Within r²SCAN, interstitial Pt (Ptᵢ) in cubic boron nitride (space group F-43m) (remark: this charge state isn't settled) is found to have a platinum Bader net charge at a total defect charge of +3 of -0.17 e.

Interstitial Pt (Ptᵢ) in argutite (germania) was studied in r²SCAN, where its platinum Bader net charge at a total defect charge of +4 equals 1.53 e, its platinum Bader net charge at a total defect charge of +3 equals 1.17 e, its platinum Bader net charge at a total defect charge of +2 equals 0.94 e, its platinum Bader net charge at a total defect charge of +1 equals 0.60 e and its platinum Bader net charge at a total defect charge of 0 equals 0.16 e.

Within r²SCAN, a substitutional Pt impurity at the Nb site (Pt_Nb) in ferroelectric LN (space group R3c) (remark: this charge state isn't settled) is found to have a platinum Bader net charge at a total defect charge of -3 of 1.26 e.

Within r2SCAN+rVV10, a substitutional Pt impurity at the Sb site (Pt_Sb) in rhombohedral antimony(III) telluride (space group R-3m) is found to have a platinum Bader net charge at a total defect charge of +1 of -0.29 e and a platinum Bader net charge at a total defect charge of -1 of -0.34 e.